First-principles data

Sr₂BiScO₆ in P2₁/c, monoclinic, manganese dopant on a scandium site (MnSc)
functional: r2SCAN with HSE06 band edges
remark: further charges may be stable
(2-/3-) CTL above the VBM: 3.19 eV
(2-/3-) CTL below the CBM: 0.52 eV
(3-/4-) CTL above the VBM: 3.25 eV
(3-/4-) CTL below the CBM: 0.46 eV

BiGaAl₂O₆ in C2/c, monoclinic, (100) face, terminated by AlO₂ over O, from the bulk band edges
functional: r²SCAN
EA: 3.69 eV

beta-PbO in Pbcm
functional: r2SCAN+rVV10
minimum Pb–O interatomic distance: 2.23 angstrom

CaZnGe in P6̄m2, hexagonal, (101̄0) face, terminated by half a plane of Ca over Zn₂Ge
functional: r²SCAN
vacuum work function: 2.74 eV